Task: estimate the r2SCAN on r2SCAN+rVV10 geometries result for polar o-HfO2 (101) (bulk Pmn2_1, free-standing slab, 2 cation layers) (indexed to lattice parameters 3.4, 5.1 and 3.8 Å, clean slab, sides designated by its bulk-truncated polarization) (remark: not checked against measurements; the film left that phase as it relaxed, and what it became depends on the search).
Answer: excess energy per surface area (mean of both faces, relative to the crystal) 1.359 J/m², energy relative to the bulk monoclinic (P21/c) phase 1233.5 meV per cation and vacuum level at the polarization's positive face minus that at its negative face 0.00 eV

Q: What does HSE06 give for H_i in a-Ga-Zn-O (Ga:Zn = 1:2) (remark: a learned potential made the glass; not checked against measurements; the RPA puts such levels lower in energy)?
A: The standard deviation over samples of the transition level (+1/-1, between each charge's most stable site, counting only the hydride at -1) is 0.22 eV and the standard deviation over samples of the transition level (+1/-1, between each charge's most stable site) is 0.21 eV.